Calculations on Mg30AlTiO32 [P4/mmm] with r2SCAN+U yield a number of electrons in occupied 3p states per Al atom of 0.7, a normalized first moment of the occupied Al 3p projected density of states about the VBM of -8.92 eV, a number of electrons in occupied 3d states per Ti atom of 3.2, a normalized first moment of the occupied Ti 3d projected density of states about the VBM of -0.92 eV, a number of electrons in occupied 2p states per O atom of 5.5 and a normalized first moment of the occupied O 2p projected density of states about the VBM of -7.09 eV.
With r2SCAN+U, we obtain for MnV(PO4)2F2 [P-1] a number of electrons in occupied 2p states per O atom of 5.0, a normalized first moment of the occupied O 2p projected density of states about the VBM of -2.99 eV, a number of electrons in occupied 2p states per F atom of 5.5 and a normalized first moment of the occupied F 2p projected density of states about the VBM of -3.75 eV.